Computed values

Within r2SCAN+rVV10, RbLi2Sb (Pmmn) is found to have a magnetic moment per atom of 0.00 Bohr magnetons per atom.
Within r2SCAN+rVV10, trigonal lead(IV) sulfide(0001) (P-3m1) is found to have a surface energy per unit area of 0.16 J/m^2.